formula	symmetry	system	functional	remark	surface energy [J/m²]
(100)-oriented MgHg4Se5 surface	I-4m2	8.7 Å thin film	PET-MAD-S 1.6+D3(BJ) (machine-learned potential)	-	0.37
(11-20)-oriented CsLiTlBi surface	R3m	4.9 Å thin film	r²SCAN+SOC	doubtful: it includes the strain energy of another functional's geometry	0.26
Ca2MgRh2	P4/mbm	(100) surface, 6.9 Å film	PBEsol	-	1.18
(100)-oriented BaPdSi3 surface	I4mm	8.7 Å thin film	r²SCAN+SOC	-	0.79